crystal & symmetry & system & theory & remark & mean outward shift of the defect site's first shell of neighbours [Å] & largest shift of a host atom [Å] \\
\hline
Sc3InAl2N6 & P3m1 & neutral Sc vacancy (site 3 of 3), 48-atom cell & DFT-PBEsol & - & 0.118 & 0.123 \\
MgZn3O4 & R3m & neutral Zn-on-Mg antisite, 32-atom cell & DFT-PBE & - & 0.022 & 0.023 \\
cubic K₂SiF₆ & - & neutral V_F center, 36 atoms/cell & DFT (r2SCAN) & - & -0.057 & 0.057 \\
SnSi5 & I-4m2 & neutral Si-on-Sn antisite, 30-atom cell & DFT-PBEsol & - & -0.172 & 0.173 \\
Sr₂TiMnO₆ & Fm-3m, no. 225 & neutral Ti_Sr center, 40 atoms/cell & DFT-PBEsol & not the ground state & -0.051 & 0.430 \\
TaP4 & C2/c & neutral P vacancy (next to 3 P and 1 Ta), 30-atom cell & DFT-PBEsol & - & -0.048 & 0.361 \\
CdGa₂GeN₄ & I-4, no. 82 & neutral V_Ga center (site 1 of 2), 32 atoms/cell & DFT-PBEsol & - & 0.339 & 0.340 \\
Mo2SSeTe2 & Cm & neutral Te vacancy (site 1 of 4), 24-atom cell & rVV10 & - & -0.084 & 0.107 \\
Ta₂Nb₄C₃ & C2/m, no. 12 & neutral Ta_Nb center (site 1 of 2), 27 atoms/cell & DFT-PBEsol & - & -0.006 & 0.006 \\
ordered Hf₀.₂₅Zr₀.₇₅O₂ & I-42m, no. 121 & neutral Hf_Zr center (site 1 of 2), 24 atoms/cell & DFT-PBEsol & - & -0.015 & 0.016 \\
CoAs₂ & P-1, no. 2 & neutral As_Co center, 36 atoms/cell & DFT-PBEsol & - & 0.174 & 0.285 \\
2H-PbI₂ & - & neutral V_Pb center, 27-atom simulation cell, -3% equibiaxial strain parallel to (0001) & rev-vdW-DF2 & - & -0.067 & 0.127 \\